Q: What does HSE06 on r2SCAN geometries give for an In atom (neighbours O at 2.01, 2.04, 2.09 and 2.10 Å; nearest metal In at 3.16 Å; 2.5 Å from the defect) at interstitial H (charge +1; as a hydroxyl; nearest metals In at 2.5 Å, In at 2.7 Å, In at 2.8 Å, In at 2.8 Å and In at 2.9 Å) in indium zinc oxide (amorphous, 5 In per 1 Zn) (remark: such values missed their lab check, which had only other elements; a learned potential made the glass)?
A: The QCC C_Q for In-115 is -226 MHz and the ηQ is 0.33.

Task: estimate the HSE06-D3(BJ)//r2SCAN+rVV10 result for the reaction MeSO3H → O3SMe* + H* (by O-H scission, opening one of the surface's Si-O bonds; MeSO3H = methanesulfonic acid) on methylated amorphous SiO2 as a model for SiOCH, with 2.8 Si–CH3 nm⁻² and 1.4 OH nm⁻² (lateral cell area: 1.45 nm²) (remark: r2SCAN+rVV10 missed its lab check on barriers; one patch of a glass that a learned potential made; the slab may have a lower form).
Answer: transition-state energy relative to the adsorbed state 1.54 eV and TS energy relative to separated reactants 0.47 eV

Q: What does transition-state theory on r2SCAN-D4//PBE0-D3(BJ) give for the gas-phase reaction SiH3(iPr) → SiH4 + propene (remark: not checked against measurements)?
A: The log10 of the high-pressure-limit rate constant in s⁻¹ at 200 °C is -21.5, the log10 of the high-pressure-limit rate constant in s⁻¹ at 300 °C is -15.5 and the log10 of the high-pressure-limit rate constant in s⁻¹ at 400 °C is -11.2.

Q: What does PBEsol give for a Ni self-interstitial in cubic nickel disilicide (space group Fm-3m) (remark: the same calculation in r2SCAN missed its lab check on diffusion in compounds; which defect holds an off-stoichiometry is unsure)?
A: The sum of defect formation energy and migration barrier, stoichiometric crystal at 300 °C is 3.77 eV.

Q: What does PBEsol on r2SCAN geometries give for substitutional La in cubic elemental rhodium (space group Fm-3m) (remark: not checked against measurements)?
A: The impurity formation energy of La with μ_La = E_bulk(La) is 0.71 eV.

Task: estimate the PBE0-D3(BJ)//ωB97X-D3(BJ) result for the gas-phase dissociation GaMe2(NMe3) → GaMe(NMe3) + CH3 (remark: not checked against measurements).
Answer: D_0 1.69 eV

Q: What does harmonic transition-state theory on r2SCAN+rVV10//rev-vdW-DF2 give for loss of one I atom from adsorbed MoI4 to the surface, forming MoI3* and I*, on Si-terminated MoSi2(112) in the tetragonal phase (remark: the same calculation in rev-vdW-DF2 missed its lab check on barriers; it probably has a faster way to split; no saddle, as the path falls straight to the products; further bonds break past the saddle)?
A: The log10 of the forward rate constant in s⁻¹ at 200 °C is 10.4, the log10 of the forward rate constant in s⁻¹ at 300 °C is 10.7, the log10 of the forward rate constant in s⁻¹ at 400 °C is 10.9, the base-10 logarithm of the per-site reverse rate constant in s⁻¹ at 300 °C and unit coverages is -6.3 and the reactive sticking coefficient at 300 °C (log10) is 0.0.

Task: estimate the r2SCAN result for an O atom (bonded to 1 Ga and 2 Zn; 3.78 Å from the defect) at an O vacancy holding two H (charge +2; as one H on metal and a hydroxyl; the missing O was bonded to 3 In; nearest metals In at 2.0 Å, In at 2.1 Å, In at 2.3 Å, Zn at 3.1 Å and In at 3.2 Å) in amorphous InGaZnO4 (remark: such values missed their lab check; a learned potential made the glass).
Answer: NQCC C_Q for ¹⁷O 4.64 MHz and ηQ 0.60

Task: estimate the ωB97M-V/SMD//B3LYP-D4 result for the second transition state in the aqueous cleavage of the Si-Si bond of Si(SiH3)F2-SiH3 (a cluster model of silicon) by water (helped by HF) (3 further explicit waters, etchant at 1 mol/L, associative path; at this point: Si-Si breaks).
Answer: WBI of the Si–Si bond to the leaving group 0.15, IAO charge on the central Si atom 1.57 e and leaving-silicon IAO charge -0.26 e

Q: What does HSE06 ΔSCF give for a Si atom (bonded to 1 O at 1.67 Å and 3 Si at 2.31 to 2.40 Å; 2.0 Å into the Si from the interface) in a stack of Si(001)–SiO2 interface model 4 (remark: atoms' shifts narrowly missed their lab check; one small model of the interface; the frozen core made Si's shifts 12% too large in test molecules)?
A: The Si 2p core-level shift with respect to the mean binding energy in the silicon interior is 0.81 eV.

Q: What does r2SCAN+rVV10 give for Y-for-Zr substitution at the (010)-plane 180° ferroelectric domain wall in o-phase (Pca2_1) ZrO2 (tetragonal order reversed and polar layers in registry across the DW (local Pbca structure), defect charge -1, site (0, 0, 0) of the nonpolar reference cell, 1 defect/54 Å² of DW, DW propagation by O displacement across the cation plane) (remark: not checked against measurements)?
A: The ΔE‡ for motion of the undefected domain wall, same area of wall is 0.656 eV.

Q: What does r2SCAN give for polar orthorhombic (Pca21) Hf0.5Zr0.5O2 with Ca on 6.25% of the cation sites and compensating vacancies on 3.12% of the O sites ((111) film at +2% biaxial strain, one quasi-random Hf15Zr15Ca2O62 cell) (remark: not checked against measurements)?
A: The mean static relative permittivity at constant strain is 27.0, the film k value (static, out-of-plane, fixed strain) is 26.7, the ⟨ε∞⟩ is 4.72, the static dielectric constant for E ∥ a (long axis), clamped cell is 22.3, the κ along b (static, fixed strain) is 27.8 and the εcc(0) at fixed strain, c being the polar axis is 31.0.

Q: What does DD-PBE0 give for interstitial H in amorphous In-Ga-Zn oxide (In:Ga:Zn = 2:3:1) (174-atom sample no. 5) (remark: a learned potential made the glass; not checked against measurements)?
A: The Ec − E(+1/-1) between the ground-state sites of the two charge states (q = -1: hydride only) is -0.45 eV and the thermodynamic (+1/-1) level measured downwards from the conduction band minimum, with the site optimized separately for each charge state is -0.30 eV.

Q: What does HISS give for the F_O defect in a-In-Ga-Zn-O with a cation ratio of In:Ga:Zn = 1:1:2 (former O site (originally Zn/Zn/In/Ga neighbors at 1.94/2.00/2.12/2.14 Å), EF at CB edge, vs. 1/2 F2 and 1/2 O2) (remark: a learned potential made the glass; not checked against measurements; one site in one model; includes a lasting rearrangement of the glass)?
A: The energy of formation for charge state +1 is -0.24 eV.

Q: What does optB88-vdW//rev-vdW-DF2 give for the reaction SiHI* → SiH* + I* on Cu(111) (remark: the same calculation in rev-vdW-DF2 missed its lab check)?
A: The reaction barrier measured from the adsorbed reactant is 0.09 eV.

Task: estimate the RPBE//rev-vdW-DF2 result for CH3O adsorbed on Co(0001) (simulation cell of 0.85 nm² in the surface plane) (remark: not checked against measurements).
Answer: adlayer formation energy per adsorbate at 8.2 nm⁻², from CH4(g), H2O(g) and H2(g) 1.56 eV, adlayer formation energy per adsorbate at 9.4 nm⁻², from CH4(g), H2O(g) and H2(g) 1.76 eV and adlayer formation energy per adsorbate at 10.6 nm⁻², from CH4(g), H2O(g) and H2(g) 2.03 eV

Task: estimate the r2SCAN result for an interstitial Li atom in sinoite (disilicon dinitride oxide) (minimum-energy geometry along the jump path) (remark: not checked against measurements).
Answer: lowest eigenvalue of the elastic dipole tensor in charge state +1, with the Fermi level at the VBM (positive for lattice expansion) -6.9 eV, elastic dipole P_mid (intermediate eigenvalue, positive for outward expansion of the crystal), charge +1, EF = VBM -6.3 eV and maximum principal elastic dipole, charge +1, EF − E_VBM = 0 (positive for expansion) -5.7 eV

Q: What does scalar-relativistic PBE0 give for an isolated Ne⁰–Ca⁰ atom pair (lowest unrestricted SCF solution located) (remark: unlike r2SCAN's)?
A: The net number of unpaired electrons at 0.8 Å is 0.00.

Q: What does HSE06 on r2SCAN geometries give for an H on metal at an O vacancy holding two H (charge 0) in amorphous Ga2O3 (remark: such values missed their lab check, which had only other elements; a learned potential made the glass)?
A: The mean magnitude of the ²H quadrupolar coupling constant C_Q over 8 sites is 0.079 MHz, the ²H quadrupole coupling e²qQ/h (C_Q), smallest magnitude among 8 sites is 0.052 MHz, the ²H nuclear quadrupole coupling constant C_Q (absolute value, maximum over 8 sites) is 0.108 MHz and the 1σ spread in the magnitude of C_Q(²H) across 8 sites is 0.018 MHz.

Q: What does HSE06+D3(BJ) give for interstitial H near the interface of amorphous HfO2 on monolayer MoS2 (0.3 Å into the monolayer MoS2 from interface 1, bonded to 1 O at charge +1, bonded to 1 Hf at charge -1) (remark: one site in one model; one charge is only metastable; this method missed its lab check; includes rebonding)?
A: The vertical level above valence band of monolayer MoS2 (charge 0 to +1) is 0.99 eV, the E_relax after vertical transition (0 → +1) is 3.04 eV and the mass-weighted structural difference between the equilibrium geometries in charge states +1 and 0 is 7.6 amu^½ Å.

Task: estimate the scalar-relativistic PBE0 result for an isolated Pb⁰–Bi⁰ atom pair (lowest-lying state found, measured from the free-atom dissociation limit) (remark: not checked against measurements; lacks spin-orbit coupling, which matters here).
Answer: interatomic potential energy U(r) at r = 1.2 Å 187.3 eV, interatomic potential energy U(r) at r = 1.3 Å 121.7 eV, interatomic potential energy U(r) at r = 1.4 Å 79.57 eV, interatomic potential energy U(r) at r = 1.5 Å 52.13 eV, interatomic potential energy U(r) at r = 1.6 Å 34.04 eV and interatomic potential energy U(r) at r = 1.8 Å 13.84 eV

Task: estimate the optB88-vdW//rev-vdW-DF2 result for MoH2Cp2 adsorbed on Mo(111) (remark: the same calculation in rev-vdW-DF2 missed its lab check; some starts fell apart, so it may be short-lived).
Answer: adsorption energy (negative values indicate binding) -3.55 eV and reaction energy of formation from solid molybdenum, gaseous CH4 and gaseous H2 8.23 eV

Task: estimate the RPBE//r2SCAN+rVV10 result for the reaction Li* + F* + Hhfac(g) → Li(hfac)* + HF(g) at a top Li atom (originally bonded to 5 F) on LiF surface with (100) orientation (lateral cell area of 1.18 nm²) (remark: not checked against measurements).
Answer: reaction energy ΔE for taking up the ligand 1.11 eV

Task: estimate the r2SCAN+rVV10 result for the etch step (*Si)2(*SiH)SiH + Cl2(g) → (*Si)(*SiH)SiHCl + *SiCl (Cl2 breaking the Si-Si back bond) on Si(100)-(2×1) slab fully H-capped at the dimers, one H per dimer atom (lateral cell area of 1.18 nm²) (remark: not checked against measurements; other bonds change too).
Answer: energy change from the separated reactants to the product -2.16 eV

Q: What does r2SCAN + spin-orbit coupling + Boltzmann transport with a constant relaxation time give for 4H hexagonal metallic silver (structure optimized with r2SCAN) (remark: the same calculation in r2SCAN missed its lab check on Hall coefficients for a constant mean free path)?
A: The 295 K ordinary Hall coeff. (low field, B along a, − for electrons, + for holes) is -1.08 ×10⁻¹⁰ m³/C, the ordinary weak-field Hall coefficient at 295 K with the field along the c axis (negative for electron-like carriers) is -0.793 ×10⁻¹⁰ m³/C and the orientation-averaged normal Hall coefficient at 295 K (low field, negative for n-type conduction) is -0.983 ×10⁻¹⁰ m³/C.

Task: estimate the HSE06+rVV10 on r2SCAN+rVV10 geometries result for one Rh atom on free-standing pristine monolayer 1T-ZrS2 (remark: the same calculation in r2SCAN+rVV10 missed its lab check; may not be converged).
Answer: penetration transition-state energy vs. free atom -1.65 eV

Task: estimate the PBE0-D3(BJ)//ωB97X-D3(BJ) result for gas-phase negative ion formation via e⁻ + PdO2 → PdO + O⁻ (remark: not checked against measurements; a ground state's spin is unsure).
Answer: thermochemical reaction threshold ΔE(0 K) 1.25 eV

Q: What does ωB97M-V//ωB97X-D3(BJ) give for gaseous In(SH)3 (name: tris(sulfanyl)indium) (remark: not checked against measurements)?
A: The ionization energy without geometry relaxation is 9.84 eV, the adiabatic ionization energy is 9.23 eV, the vertical electron affinity (VEA) is 0.21 eV, the EA (adiabatic) is 1.50 eV and the anion vertical electron detachment energy (VEDE) is 2.56 eV.

Task: estimate the DD-r2SCAN result for a Ni-for-Ga substitution in wurtzite gallium mononitride (most favourable atomic arrangement for each defect charge) (remark: not checked against measurements).
Answer: minimum principal component of the elastic dipole tensor for q = 0 (positive = expansive) -0.9 eV, median of the three elastic dipole tensor eigenvalues for the defect with charge 0 (positive when the crystal tends to expand) -0.9 eV and largest principal value of the elastic dipole tensor in charge state 0 (positive for lattice expansion) -0.7 eV

Task: estimate the PBEsol on HSE06 geometries result for a F–vacancy defect pair (F_O–v_O) in monoclinic hafnium(IV) oxide (space group P21/c) (charge -2, spin 1/2, on the O site with 4 Hf at a mean 2.20 Å and the O site with 3 Hf at a mean 2.08 Å, about C1 symmetry, nucleus: O with 3 Hf at 2.02 to 2.11 Å, 3.63 Å from the atom with the most spin).
Answer: isotropic ¹⁷O hyperfine constant A_iso -4.58 MHz, anisotropic ¹⁷O hyperfine coupling constant b (A∥ = a + 2b) -1.34 MHz, ¹⁷O quadrupolar coupling constant CQ 0.74 MHz and Voronoi spin population of the atom 0.035 electrons

Q: What does RPBE + dilute-defect thermodynamics with r2SCAN vibrations give for a Co self-interstitial in cubic cobalt disilicide (space group Fm-3m) (interstitial void site, not a split interstitial, lowest-energy configuration found) (remark: not checked against measurements; the vibrations may not be converged with the k-points)?
A: The base-10 logarithm of the equilibrium number of defects per lattice site at 400 °C in the stoichiometric compound is -6.3, the log10 of the equilibrium defect site fraction (per lattice site) at 400 °C, 0.2 at.% Co excess is -2.5 and the log10 of the equilibrium defect site fraction (per lattice site) at 400 °C, 0.2 at.% Si excess is -8.9.

Task: estimate the B2GP-PLYP-D3(BJ)//ωB97X-D3(BJ) result for the dissociative (e,2e) reaction of gas-phase BiOF leading to neutral BiF and the O⁺ ion (remark: not checked against measurements).
Answer: thermochemical reaction threshold ΔE(0 K) 17.37 eV